Calculated properties

When Cs3PbIn3Br8 in R-3m is calculated with HSE06, the calculated band gap is 3.20 eV.
We ran r2SCAN on La2NH3 in C2/m and found that its distance to the convex hull is 0.0 meV per atom, its cohesive energy is 4.28 eV atom⁻¹ and its density ρ is 5.03 g/cm3.
We ran r²SCAN+rVV10 on triclinic C2H10Ga2Ge4N2O12 in P-1, triclinic and found that its effective electron mass at 7° to the [111] direction is 0.52 m0, its effective electron mass at 17° to the [1−1−1] direction is 0.57 m0 and its effective electron mass at 14° to the [11−1] direction is 0.66 m0.
We ran r²SCAN+rVV10 on monoclinic Li2YScTe4 in P2/m, monoclinic and found that its ΔEf is -1.45 eV atom⁻¹.